Calculated properties

crystal, space group, system, theory, energy relative to the unstrained cell [meV/atom], "uniaxial stress, positive in tension [GPa]"
Mg3Al2N4, C2/c, -1.2% uniaxial strain along [100], PET-OMAD-S (machine-learned potential), 0.631, -1.577
zincblende gallium nitride, -, +0.75% axial strain in the [111] direction, GFN1-xTB (tight binding), 0.381, 1.260